Q: What does PBE0+SOC give for MgIn$_{2}$SnAs$_{4}$ (magnesium indium tin arsenide) (No. 121) (pressure: 0.5 GPa)?
A: The lowest zone-center optical phonon frequency (negative if imaginary) is 61.64 1/cm.

Task: estimate the r²SCAN result for Sc5Ga3N8 (P4mm).
Answer: lowest zone-center optical phonon frequency (negative if imaginary) -83.46 1/cm

Task: estimate the r²SCAN result for YZnPO (No. 166) (under +2.25% shear between [1-100] and [11-20]).
Answer: lowest zone-center optical phonon frequency (negative if imaginary) 85.81 1/cm

Q: What does r²SCAN+rVV10 give for Sn$_{2}$Ge$_{3}$SeTe$_{4}$ (No. 160) (-2.4% (11-20) biaxial strain, out-of-plane dimension fixed)?
A: The lowest zone-center optical phonon frequency (negative if imaginary) is 36.37 1/cm.

Task: estimate the EAM (force field) result for intermetallic TaCo$_{2}$Cu (No. 123) (remark: doubtful: it relaxed to a cell whose proportions differ from the given one's by over 8%).
Answer: lowest zone-center optical phonon frequency (negative if imaginary) 145.3 1/cm

Task: estimate the rVV10 result for YSeI (No. 59) (constrained to the YSI lattice).
Answer: lowest zone-center optical phonon frequency (negative if imaginary) 36.78 1/cm

Q: What does PBEsol give for La2Ni3Ge (P-6m2) (-1% biaxial strain in the (0001) plane)?
A: The lowest zone-center optical phonon frequency (negative if imaginary) is 75.86 1/cm.

Task: estimate the PBEsol result for intermetallic CaZnGa$_{2}$ (No. 166).
Answer: lowest zone-center optical phonon frequency (negative if imaginary) 66.87 1/cm, phonon-limited in-plane resistivity ρ$_{ab}$ at room temperature 16.22 μΩ·cm, phonon contribution to the c-axis resistivity at room temperature 28.25 μΩ·cm, electron-phonon coupling parameter 0.509 and electronic mean free path at room temperature 7.966 nm

Q: What does PBEsol give for Sn3GeO8 (P-4m2) (at 2.5 GPa)?
A: The lowest zone-center optical phonon frequency (negative if imaginary) is 50.13 1/cm.

Task: estimate the PET-OMat-S (machine-learned potential) result for NaAlTe2 (P-3m1).
Answer: lowest zone-center optical phonon frequency (negative if imaginary) 83.20 1/cm, average lattice thermal conductivity at room temperature 1.970 W/mK, κ$_{ph}$(300 K) perpendicular to the c axis 2.409 W/mK, lattice thermal conductivity parallel to c (300 K) 1.092 W/mK and average κ$_{L}$ at room temperature (isotopically pure) 1.990 W/mK

Task: estimate the PBEsol result for B$_{3}$As$_{2}$Sb (No. 115).
Answer: lowest zone-center optical phonon frequency (negative if imaginary) 92.50 1/cm

Q: What does PET-OMAD-S (machine-learned potential) give for NbTiSi$_{4}$ (niobium titanium silicide) (No. 12)?
A: The lowest zone-center optical phonon frequency (negative if imaginary) is 163.2 1/cm.

Q: What does SevenNet-l3i5 (machine-learned potential) give for Lu$_{6}$CoO$_{12}$ (lutetium cobalt oxide) (No. 148)?
A: The lowest zone-center optical phonon frequency (negative if imaginary) is -99.83 1/cm.

Q: What does HSE06 give for intermetallic ZrCoNiZn (No. 216) (uniaxial strain ε = +0.5% along [111])?
A: The lowest zone-center optical phonon frequency (negative if imaginary) is 163.0 1/cm.

Task: estimate the PET-OMat-S (machine-learned potential) result for intermetallic Rh$_{3}$Al$_{2}$In (No. 123).
Answer: lowest zone-center optical phonon frequency (negative if imaginary) 83.08 1/cm

Q: What does r²SCAN give for CsLi$_{2}$BiBr$_{6}$ (cesium lithium bismuth bromide) (No. 148) (biaxially strained by +0.5% in the (10-10) plane)?
A: The lowest zone-center optical phonon frequency (negative if imaginary) is 29.88 1/cm, the mean high-frequency relative permittivity is 3.014 and the static refractive index n(0) averaged over directions is 1.736.